ZrTi in C2/m; LAK (remark: doubtful: it includes the strain energy of another functional's geometry); energy of mixing from Zr and Ti in the P63/mmc structure 69.96 meV/atom